[HSE06] Mg2InAl3O8 [C2/m], neutral Al vacancy (4-fold site), 28-atom cell: theoretical widest gap in the density of states around E_F = 1.798 eV, theoretical gap between the highest occupied and lowest unoccupied levels = 1.081 eV, net spin magnetic moment per cell = 3 μB, maximum local spin moment = 0.679 μB
[optPBE-vdW] intermetallic Ca₂Pt₂GaSn₃ [Cm], (010) facet, 10.9 Å thick film (remark: doubtful: it includes the strain energy of another functional's geometry): surface energy γ = 0.8 J/m^2
[HSEsol] intermetallic Ti₅Au₂Al [I4/mmm], (100) facet, 10.0 Å thick film: theoretical band gap = 0.0 eV
[rVV10] CdSn2O2Br2 [C2/m]: bulk modulus B_0 = 30 GPa
[r2SCAN+SOC] intermetallic ScAuAg [P4/nmm], (100) facet, 8.8 Å thick film: workfunction = 3.8 eV
[HSE06] Si₃Ge₂Sn [I4̄m2]: lattice parameter a = 4.019 Å, cell length c = 17.16 Å, mass density = 4.170 g/cc, mean NN distance = 2.438 Å, d_min (non-H atoms only) = 2.399 Å
[r²SCAN] MAX-phase Ta₂GaC, Au atom occupying a Ga lattice site, sublattice concentration 1/8: lattice parameter a = 3.116 Å, cell length c = 13.61 Å, average distance from the dopant site to its 12 nearest neighbors = 2.987 Å, ΔV/V (per-atom volumes) = 0.930 %
[PET-OMat-S+D3(BJ) (machine-learned potential)] EuH₂C₂O₆ [Amm2], Si atom occupying a C lattice site (site 1 of 3), sublattice concentration 1/8: ΔE_sub = -0.7 eV
[LDA] Ta₂AlC (tantalum aluminum carbide) [Cmcm]: electronic DOS in a window of about ±0.4 eV centered on the Fermi energy = 0.339 states/eV per atom
[rVV10] Hf3Sn2Se5Te5 [P1], neutral Se vacancy (site 2 of 5), 30-atom cell: electronic DOS in a window of about ±0.4 eV centered on the Fermi energy = 0.324 states/eV per atom
[r²SCAN] intermetallic Ti₃TaSn₂ [P3̄m1]: formation enthalpy = -0.3 eV per atom
[r2SCAN+SOC] intermetallic AuBi [Fm3̄m], (110) facet, 10.3 Å thick film: electronic DOS in a window of about ±0.2 eV centered on the Fermi energy = 0.562 states/eV per atom